Task: estimate the r²SCAN+rVV10 result for YLi₃Sb₂ (space group P-3m1).
Answer: net magnetic moment 0.0 μB per atom

Task: estimate the DFT-r2SCAN result for Nb₇TiB₈S₈ (0001) (space group P3m1).
Answer: surface energy 0.6 J/m²

Task: estimate the DFT code (PBEsol) result for AlN: AlN with 1 Sc and 2 H added, and 1 Al removed, in charge state +2, structure b56cad.
Answer: energy from the start -1.08 eV

Task: estimate the DFT-r2SCAN result for Si₃BC₃P (10-10) (space group P3m1) (remark: may be polar).
Answer: surface energy 2.7 J/m²

Q: What does our DFT code (r²SCAN) give for 4H-SiC, doped with 10^17.7 cm⁻³ Al, grown at 1300 °C with anion share 0.8?
A: The log10 of the holes per cm³ is 17.24 and the supersaturation is -1.08 eV.

Q: What does DFT-r2SCAN give for Ca2NiPt (space group Pm-3m)?
A: The largest atomic moment is 0.62 μB, the magnetisation is 0.04 T, the size of the spin polarisation at Fermi level is 43 % and the lead of parallel spins over the best other order is 1 meV per magnetic atom.

Task: estimate the VASP (PBEsol) result for N-doped ZnTe (10^16.89 cm⁻³) grown at 1000 °C with an anion share of 0.31.
Answer: log10 of the holes per cm³ 18.61, acceptor level 0.0447 eV, log10 of the solubility per cm³ 18.20 and supersaturation -0.343 eV

Task: estimate the DFT-r2SCAN result for CuHfSiAs (space group P4/nmm).
Answer: density 9.03 g/cm³, energy above competing phases 12 meV/atom, cohesive energy 5.04 eV/atom and states at Fermi level 0.15 per eV per atom